Calculated properties

formula & space group & case & functional & remark & result \\
\hline
interstitial O in a stack of orthorhombic Hf0.5Zr0.5O2 between TiN(111) electrodes & - & 1.4 Å from the outermost electrode layer at interface 1, areal density 6.3×10¹³ cm⁻² & r2SCAN & one site in one model; not checked against measurements & formation energy at the electrode's Fermi level (against O2 molecules) -5.84 eV \\
reaction MoO2F2(g) + 3 SiH4(g) → Mo(s) + SiF2(g) + 2 SiH3OH(g) + 2 H2(g) & - & - & ωB97M(2) with measured sublimation enthalpies & the same calculation in ωB97M-V missed its lab check & reaction enthalpy at 298 K -2.81 eV \\
gas-phase reaction Ti(NEtMe)4 → TiH(NEtMe)3 + MeN=CHMe & - & - & PBE0-D3(BJ) & not checked against measurements & activation enthalpy at 298 K (one step) 187.4 kJ/mol; activation entropy at 298 K and 1 bar (one step) -32 J/(mol K) \\
gas-phase reaction [AlHCl2]2 → 2 AlHCl2 & - & - & PBE0-D3(BJ) & not checked against measurements & dissociation enthalpy at 298 K 129.1 kJ/mol; reaction entropy at 298 K and 1 bar 172 J/(mol K) \\
carbon–zirconium neutral-atom pair in isolation & - & head-on impact, CM-frame energies, lowest electronic state obtained & scalar-relativistic CCSD(T) & not checked against measurements & distance of closest approach (at 3000 eV) 0.2516 Å \\
molybdenum phosphide & P$\bar{6}$m2, no. 187 & free-standing 1.12 nm thick (10-10) film, 8 atomic planes, asymmetric terminations, P-terminated upper surface with an ordered array of 9.7 N adatoms per nm², 300 K, current parallel to [0001] & RPBE on rescaled r2SCAN geometries & not checked against measurements & ballistic conductance per width 8.78 G₀/nm; ballistic conductance per cross-sectional area 0.603 ×10¹⁵ S/m²; ratio to the bulk's ballistic conductance per area 0.819; ratio to the bulk's conductivity (at the same constant relaxation time) 0.768; ratio to the clean film's ballistic conductance (along the same crystal direction) 1.04 \\
decomposition of CH$_2$CHC* into CHCHC* and H* over Ni/Si-terminated NiSi(010) (lattice constants ordered b < a < c) & - & - & harmonic transition-state theory on RPBE//rev-vdW-DF2 & - & log10 of the forward rate constant in s⁻¹ (200 °C) -0.8; log10 of the forward rate constant in s⁻¹ (300 °C) 1.6; log10 of the forward rate constant in s⁻¹ (400 °C) 3.4; log10 of the backward rate constant in s⁻¹ (300 °C, per site at unit coverages) 3.1 \\
Zn(GeH$_3$) + Cl⁺ + 2e⁻ channel in the electron ionization of gas-phase Zn(GeH$_3$)Cl & - & - & B2GP-PLYP-D3(BJ)//ωB97X-D3(BJ) & not checked against measurements & thermochemical threshold energy at 0 K 17.37 eV \\
m-ZrO$_2$($\bar{1}$11) hydroxylated with 4.5 bridging OH nm⁻² & - & reaction [C5H7O2]* + Hf(NMe2)4 → NMe2* + [C5H7O2]Hf(NMe2)3* (Hf(NMe2)4 = tetrakis(dimethylamido)hafnium) at a full inhibitor layer of acetylacetone (enol) (bound by Hacac + OH* → C5H7O2* + H2O; 3.0 per nm²), supercell area of 1.33 nm² & HSE06-D3(BJ)//r2SCAN+rVV10 & not checked against measurements; from a constrained structure, not a true saddle & transition-state energy (relative to the separated reactants) 3.49 eV; activation barrier (from the adsorbed state) 4.15 eV \\
reaction BO$_2$(g) + e⁻ → O⁺(g) + BO⁻(g) + e⁻ & - & - & ωB97M-V//ωB97X-D3(BJ) & not checked against measurements; unsure, as CCSD(T) disagrees & thermochemical threshold energy at 0 K 16.80 eV \\
gas-phase ion-pair formation e⁻ + YCp2 → YCp⁺ + Cp⁻ + e⁻ & - & - & r2SCAN-D4//ωB97X-D3(BJ) & not checked against measurements & thermochemical threshold energy at 0 K 7.85 eV \\
non-crystalline InGaZnO$_4$ & - & O atom (bonded to 2 In, 1 Ga and 1 Zn at 1.87 to 2.37 Å), non-defective cell, melt-quench realization 4 & LAK on r2SCAN geometries & such values missed their lab check; a learned potential made the glass & quadrupole coupling C_Q of ¹⁷O 2.41 MHz \\
(La, Al) co-substituted perovskite SrTiO$_3$ (1 La on Sr sites and 1 Al on Ti sites per 4 formula units) & - & lowest-energy configuration found, (001) film under +1% biaxial strain, space group P1, pseudocubic axes with a ≤ b & PBEsol & the same calculation in PBEsol on the r2SCAN+rVV10 structure missed its lab check; for one orientation of the dopants & optical permittivity along a 5.71; optical permittivity along b 5.62; optical permittivity along c 5.71 \\
clean α-Al$_2$O$_3$(0001) slab & - & intact adsorbed H2S, adsorbed at a surface density of 0.73 × 10¹⁴ per cm² & r2SCAN on r2SCAN+rVV10 geometries & at best metastable, as a reacted form is lower & shift of the vacuum level by the adsorbate (relative to the adsorbate-free surface) -0.28 eV \\
the gas-phase reaction SiCpH3 → SiH3 + Cp & - & - & a collision-limit estimate on CCSD(T)//PBE0-D3(BJ) & not checked against measurements & log10 of an upper bound on the high-pressure rate constant in s⁻¹ (200 °C) -13.8; log10 of an upper bound on the high-pressure rate constant in s⁻¹ (300 °C) -8.1; log10 of an upper bound on the high-pressure rate constant in s⁻¹ (400 °C) -4.1 \\
gaseous GeCl4(PMe3)⁺ & - & doublet, in loosely held pieces, cation of: tetrachloro(trimethylphosphine)germanium & ωB97X-D3(BJ) & - & Hirshfeld charge on the Ge atom 0.41 e; least positive Hirshfeld charge on one Cl atom -0.12 e; most positive Hirshfeld charge on one Cl atom 0.06 e; Hirshfeld spin population on the Ge atom 0.59; lowest Hirshfeld spin population on one Cl atom 0.00; highest Hirshfeld spin population on one Cl atom 0.14 \\